First-principles data

We ran r²SCAN on yttrium iron garnet (Y3Fe5O12) and found that its maximum local spin moment is 4.141 μ_B. When it is measured, the ordered moment is 3.75 μB (garnet, for Fe, octahedral (a) site, polarized neutron diffraction).

When Ag2 Co1 I4 (P-42m) (all spins aligned parallel) is calculated with r2SCAN+rVV10, the maximum local spin moment is 2.444 μ_B.

We ran HSE06 on Bi1 Fe1 O6 Tl2 (P1) (UUD spin structure) and found that its maximum local spin moment is 4.004 μ_B and its relative energy ΔE (FM start = 0) is -9.672 meV per Fe atom.

When α-oxygen (C2/m) (+1% [010] uniaxial strain) is calculated with LDA, the maximum local spin moment is 1.000 μ_B.

We ran r²SCAN on Cr1 F6 Hf1 (I4/mmm) (at p = 6 GPa) and found that its maximum local spin moment is 3.068 μ_B.

We ran HSE06 on Ag2 Fe1 O4 Zn1 (P2/m) (all spins aligned parallel) and found that its maximum local spin moment is 2.038 μ_B.

We ran PBEsol on Cr2 O8 Sr3 (R-3m) (remark: doubtful: differences from other cells or methods may come from unequal k-meshes, smearings or other settings) and found that its maximum local spin moment is 0.719 μ_B.

When Na1 O2 Tb1 (C2/m) (P2/m ordered phase, 50% dissimilar pairs) is calculated with r²SCAN, the maximum local spin moment is 5.810 μ_B.